When LaPt2Ge3 in I4/mmm, #139 is calculated with r²SCAN, the volume is 19.8 Å³ per atom.